Simulation summary

rev-vdW-DF2 predicts that H abstraction from adsorbed SiH$_3$OC(CH$_3$)(CHC(CH$_3$)(O)), giving SiH$_2$OC(CH$_3$)(CHC(CH$_3$)(O))* + H*, on Ir(100) (remark: this method missed its lab check; a lower, chelated state may have been missed; it probably has a faster way to split; the saddle is mainly another motion than the bond's breaking) has an activation barrier from the adsorbed reactant of 0.14 eV.

optB88-vdW//rev-vdW-DF2 gives Ru(acac)3(ads) → Ru(CH$_3$C(O)CHC(CH$_2$)O)(acac)2(ads) + H(ads) on C$_2$H$_5$-precovered Ru(0001) (3.1 C$_2$H$_5$/nm²) (1.59 nm² cell, acac: acetylacetonate) (remark: the same calculation in rev-vdW-DF2 missed its lab check on clean surfaces' barriers) an activation barrier from the adsorbed reactant of 0.53 eV and an energy of the transition state less that on the clean surface, both relative to the gas of 0.54 eV.

optB88-vdW//rev-vdW-DF2 gives the reaction Rh(acac)3* → Rh(CH$_3$C(O)CHC(CH$_2$)O)(acac)2* + H* on Rh(211) precovered with 5.6 O per nm² (1.78 nm² cell, acac: acetylacetonate) (remark: the same calculation in rev-vdW-DF2 missed its lab check on clean surfaces' barriers) an activation barrier from the adsorbed reactant of 0.64 eV and an energy of the transition state less that on the clean surface, both relative to the gas of 1.17 eV.

rev-vdW-DF2 gives the reaction Mo(PhEt)2* → Mo(PhEt)* + PhEt* on Mo(110) precovered with 4.6 H per nm² (1.75 nm² cell, PhEt: ethylbenzene) (remark: this method missed its lab check on clean surfaces' barriers; the path may rise further; only an estimate, as no saddle converged) an activation barrier from the adsorbed reactant of 1.27 eV.